Q: What does transition-state theory on r2SCAN+rVV10 give for the reaction O-H* + Mo(C6H6)2 → O-Mo(C6H6)(C6H6·H)* at a full inhibitor layer of (dimethylamino)trimethylsilane (bound by SiMe3(NMe2) + H* → SiC3H9* + C2H7N; 2.8 per nm²), less one molecule per cell, on amorphous SiO2 with 4.1 OH per nm² (1.45 nm² cell, gas at 10 Pa) (remark: not checked against measurements; one patch of a glass that a learned potential made; the slab has a lower form; with estimated vibrations)?
A: The Arrhenius activation energy of the reaction from the adsorbed state (250 °C) is 2.06 eV, the log10 of the prefactor of the reaction from the adsorbed state in s⁻¹ (250 °C) is 12.0, the log10 of the rate constant of the reaction from the adsorbed state in s⁻¹ (250 °C) is -7.9 and the log10 of the reverse rate constant in s⁻¹ (250 °C) is 0.7.

Q: What does transition-state theory on r2SCAN+rVV10 give for the reaction Mo(PhEt)2 → C16H19Mo* + H* (by C-H scission; Mo(PhEt)2 = bis(ethylbenzene)molybdenum) at a full inhibitor layer of butylphosphonic acid (bound by BuPO3H2 → PC4H10O3* + ½ H2; 5.4 per nm²), less one molecule per cell, on clean (110) facet of W (at a gas pressure of 10 Pa, in a 1.48 nm² simulation cell) (remark: not checked against measurements; an unconfirmed saddle; the reference layer relaxed to a lower form; with estimated vibrations)?
A: The Arrhenius activation energy of the reaction from the adsorbed state (250 °C) is 1.95 eV, the log10 of the prefactor of the reaction from the adsorbed state in s⁻¹ (250 °C) is 11.6, the log10 of the rate constant of the reaction from the adsorbed state in s⁻¹ (250 °C) is -7.1, the log10 of the reverse rate constant in s⁻¹ (250 °C) is 8.5 and the log10 of the reaction probability per collision (250 °C) is -20.7.

Task: estimate the transition-state theory on rev-vdW-DF2//r2SCAN+rVV10 result for the reaction [S]* + HfCp(NMe2)3 → NMe2* + [S]Hf(C5H5)(NMe2)2* (HfCp(NMe2)3 = (cyclopentadienyl)tris(dimethylamido)hafnium) at a full inhibitor layer of benzenethiol (bound by PhSH → C6H5* + S* + ½ H2; 1.9 per nm²) on clean (0001) facet of Ru (at a gas pressure of 10 Pa, in a 1.57 nm² simulation cell) (remark: not checked against measurements; from a constrained structure, not a true saddle; with estimated vibrations).
Answer: Arrhenius activation energy of the reaction from the adsorbed state (250 °C) 1.81 eV, log10 of the rate constant of the reaction from the adsorbed state in s⁻¹ (250 °C) -9.1, log10 of the reverse rate constant in s⁻¹ (250 °C) 3.1 and log10 of the forward rate per site in s⁻¹, ignoring the reverse reaction (250 °C) -17.4

Task: estimate the transition-state theory on r2SCAN+rVV10 result for the reaction [C2H3O2]* + HfCp2Cl2 → Cl* + [C2H3O2]Hf(C5H5)2Cl* (HfCp2Cl2 = dichlorobis(cyclopentadienyl)hafnium) at a full inhibitor layer of acetic acid (bound by AcOH + OH* → C2H3O2* + H2O; 6.7 per nm²) on amorphous HfO2 surface with an OH density of 6.7 nm⁻² (at a gas pressure of 10 Pa, in a 1.19 nm² simulation cell) (remark: not checked against measurements; a higher saddle may lie on the way; an unconfirmed saddle; one patch of a glass that a learned potential made; with estimated vibrations).
Answer: Arrhenius activation energy of the reaction from the adsorbed state (250 °C) 1.39 eV, log10 of the prefactor of the reaction from the adsorbed state in s⁻¹ (250 °C) 11.7, log10 of the rate constant of the reaction from the adsorbed state in s⁻¹ (250 °C) -1.6 and log10 of the forward rate per site in s⁻¹, ignoring the reverse reaction (250 °C) -7.4

Task: estimate the transition-state theory on HSE06-D3(BJ)//r2SCAN+rVV10 result for the reaction [C5H7O2]* + Mo(cht)(CO)3 → [C5H7O2]Mo(cht)(CO)2* + CO (Mo(cht)(CO)3 = tricarbonyl(cycloheptatriene)molybdenum) at a full inhibitor layer of acetylacetone (enol) (bound by Hacac + NH2* → C5H7O2* + NH3; 3.4 per nm²), less one molecule per cell, on amorphous Si3N4 with 4.3 NH2 and 4.3 NH per nm² (1.16 nm² cell, gas at 10 Pa) (remark: not checked against measurements; an unconfirmed saddle; its edge-sharing tetrahedra may be unusually reactive; one patch of a glass that a learned potential made; the slab has a lower form; with estimated vibrations).
Answer: Arrhenius activation energy of the reaction from the adsorbed state (250 °C) 1.56 eV, log10 of the rate constant of the reaction from the adsorbed state in s⁻¹ (250 °C) -1.7, log10 of the reverse rate constant in s⁻¹ (250 °C) 7.6 and log10 of the reaction probability per collision (250 °C) -14.0

Q: What does transition-state theory on optB88-vdW//r2SCAN+rVV10 give for the reaction [CH3S]* + Mo(CO)6 → [CH3S]Mo(CO)5* + CO at a full inhibitor layer of methanethiol (bound by MeSH → CH3S* + ½ H2; 7.8 per nm²), less one molecule per cell, on clean (110) facet of Mo (at a gas pressure of 10 Pa, in a 1.54 nm² simulation cell) (remark: not checked against measurements; an upper limit; from a constrained structure, not a true saddle; the top may be a constrained point on the way into the layer; with estimated vibrations)?
A: The Arrhenius activation energy of the reaction from the adsorbed state (250 °C) is 0.97 eV, the log10 of the rate constant of the reaction from the adsorbed state in s⁻¹ (250 °C) is -0.4, the log10 of the reverse rate constant in s⁻¹ (250 °C) is 9.1 and the log10 of the reaction probability per collision (250 °C) is -12.0.

Q: What does transition-state theory on optB88-vdW//r2SCAN+rVV10 give for the reaction Cl* + Ge2H6 → H* + GeH2(GeH3)Cl on Si(100)-(2×1), with one Cl on each dimer atom (1.18 nm² cell, gas at 10 Pa) (remark: r2SCAN+rVV10 missed its lab check on sticking probabilities)?
A: The Arrhenius activation energy of the reaction from the adsorbed state (250 °C) is 1.39 eV, the log10 of the rate constant of the reaction from the adsorbed state in s⁻¹ (250 °C) is -2.0, the log10 of the reverse rate constant in s⁻¹ (250 °C) is 2.7 and the log10 of the reaction probability per collision (250 °C) is -15.2.

Q: What does transition-state theory on r2SCAN+rVV10 give for the reaction O-H* + Ta(NMe2)5 → O-Ta(NMe2)4* + HNMe2 (Ta(NMe2)5 = pentakis(dimethylamido)tantalum) on Cu2O(100) with 5.6 bridging OH/nm² (model of native copper oxide) (at a gas pressure of 10 Pa, in a 1.43 nm² simulation cell) (remark: this method missed its lab check on sticking probabilities)?
A: The Arrhenius activation energy of the reaction from the adsorbed state (250 °C) is 0.20 eV, the log10 of the prefactor of the reaction from the adsorbed state in s⁻¹ (250 °C) is 11.1, the log10 of the rate constant of the reaction from the adsorbed state in s⁻¹ (250 °C) is 9.2, the log10 of the reverse rate constant in s⁻¹ (250 °C) is 3.4 and the log10 of the reaction probability per collision (250 °C) is 0.0.